Simulation summary

r2SCAN meta-GGA predicts that the 121Sb Mössbauer spectrum of Pd6SiSb2 (P-62m, hexagonal) has an isomer shift against InSb (Sb) of 0.39 mm/s, a quadrupole coupling (Sb) of -5.24 mm/s, a field gradient Vzz (Sb) of 11.9 ×10²¹ V/m² and a field gradient's asymmetry (Sb) of 0.00.
r2SCAN+rVV10 gives BaYb2Sb2 (P-3m1, trigonal) a formation energy of -1.2 eV/atom.
r2SCAN+rVV10 gives Ba8Sb4OF2 (I4/mmm, tetragonal) a shear modulus of 22.5 GPa, a Young's modulus of 56.9 GPa, a Poisson ratio of 0.26, a density of 5.34 g/cm³, a hydrostatic bulk modulus of 40.1 GPa and a universal anisotropy index of 0.29.
r2SCAN meta-GGA predicts that Fe2As (P4/nmm, tetragonal) has an elastic constant (C11) of 146 GPa, an elastic constant (C12) of 73.0 GPa, an elastic constant (C13) of 84.5 GPa, an elastic constant (C33) of 195 GPa, an elastic constant (C44) of 22.4 GPa and an elastic constant (C66) of 51.6 GPa.
r2SCAN meta-GGA predicts that LaMgCuGe2 (I-4m2, tetragonal) has a nearest neighbours (Ge–Ge) of 2.52 Å, a nearest neighbours (Cu–Ge) of 2.60 Å, a nearest neighbours (Mg–Ge) of 2.60 Å and a nearest neighbours (La–Ge) of 3.28 Å.
r2SCAN + SOC gives La2TiP2N6 (R-3m, rhombohedral) a valence spin splitting of 0.00 meV, a valence spin splitting coefficient α of 0.00 eV Å, a conduction spin splitting of 0.00 meV and a conduction spin splitting coefficient α of 0.00 eV Å.
r2SCAN meta-GGA gives Sc5Sb4S (I4/mmm, tetragonal) an interband ε2 (0.5 eV) of 25, an interband ε2 (0.75 eV) of 14, an interband ε2 (1 eV) of 13, an interband ε2 (1.25 eV) of 11, an interband ε2 (1.5 eV) of 12 and an interband ε2 (2 eV) of 14.
r2SCAN meta-GGA predicts that Ba3SrRhO6 (R-3c, rhombohedral) has an other spins edge below the valence band top of 0.16 eV and an other spins edge above the conduction band bottom of 2.10 eV.
r2SCAN meta-GGA gives La4Ni5Cu2 (P2/m) a bulk modulus of 71 GPa.
r2SCAN meta-GGA predicts that YSc2Pd4Al (R-3m) has a mean Bader charge (Y) of 1.69 e, a mean Bader charge (Sc) of 1.59 e, a mean Bader charge (Pd) of -1.57 e and a mean Bader charge (Al) of 1.41 e.
r2SCAN meta-GGA gives TiPd3Cu (Cmcm) a theoretical band gap of 0.0 eV.
r2SCAN+rVV10 gives SrSn6Bi2 (C2/m) a resistivity times mean free path along worst axis of 62.2 ×10⁻¹⁶ Ω m².
r2SCAN meta-GGA predicts that LaNiPdSi2 (I-4m2, tetragonal) has a field gradient Vzz (La) of -0.43 ×10²¹ V/m², a field gradient's asymmetry (La) of 0.00, a quadrupole coupling size (La) of 2.16 MHz, a highest NQR line (La) of 0.462 MHz, a field gradient Vzz (Ni) of 0.19 ×10²¹ V/m² and a field gradient's asymmetry (Ni) of 0.00.
r2SCAN meta-GGA gives V4Mo3Ru (P4/mmm, tetragonal) a field gradient Vzz (V) of 0.17 ×10²¹ V/m², a field gradient's asymmetry (V) of 0.51, a quadrupole coupling size (V) of 0.218 MHz, a highest NQR line (V) of 0.045 MHz, a field gradient Vzz (Ru) of 0.36 ×10²¹ V/m² and a field gradient's asymmetry (Ru) of 0.00.
r2SCAN meta-GGA predicts that MgAgAu (Imm2, orthorhombic) has a formation energy of -0.3 eV/atom.
r2SCAN meta-GGA gives TiTa2W8 (C2/m, monoclinic) an electrons per atom (filled shells, Ti 3d) of 2.9, a band centre from the Fermi level (filled shells, Ti 3d) of -1.60 eV, an electrons per atom (filled shells, Ta 5d) of 4.0, a band centre from the Fermi level (filled shells, Ta 5d) of -2.33 eV, an electrons per atom (filled shells, W 5d) of 5.0 and a band centre from the Fermi level (filled shells, W 5d) of -2.51 eV.